[LC-ωPBE-D3(BJ)/SMD//B3LYP-D4] the aqueous cleavage of the Si-O bond of Si(OH)2F-OSi(OH)3 (a cluster model of SiO2) by acid hydrolysis with H3O⁺, 4 further explicit waters, etchant at 1 mol/L, associative path (remark: this method missed its lab check; probably too high, as the hydronium must stay beside the bond): relative free energy of the product complex (PC) at 25 °C, with the sum of the isolated reactants set to zero = 45.4 kJ mol⁻¹
[ωB97M-V/C-PCM//B3LYP-D4] aqueous cleavage of the Si-O bond of Si(OCH3)2(CH2OC(O)(CH2CH2CH3))-OCH3 by acid hydrolysis with H3O⁺, extra explicit waters: 3, etchant: 1 M, mechanism: associative (remark: this method missed its lab check; probably too high, as the hydronium must stay beside the bond): relative free energy of the product complex (PC) at 25 °C, with the sum of the isolated reactants set to zero = 25.5 kJ mol⁻¹
[ωB97M-V/C-PCM//B3LYP-D4] the aqueous cleavage of the Si-N bond of Si(CH3)(OH)2-NHSiH3 (a cluster model of SiCN) by F⁻ with NH4⁺, 3 further explicit waters, etchant at 1 mol/L, its parts already together, associative path (remark: this method missed its lab check): relative free energy of the product complex (PC) at 25 °C, with the sum of the isolated reactants set to zero = -6.3 kJ mol⁻¹
[ωB97M-V/SMD//B3LYP-D4] the aqueous cleavage of the Ge-Ge bond of GeH(OH)2-GeH3 (a cluster model of germanium) by OH⁻ with N(CH3)4⁺, 3 further explicit waters, etchant at 1 mol/L, its parts already together, associative path (remark: this method missed its lab check): relative free energy of the product complex (PC) at 25 °C, with the sum of the isolated reactants set to zero = -5.5 kJ mol⁻¹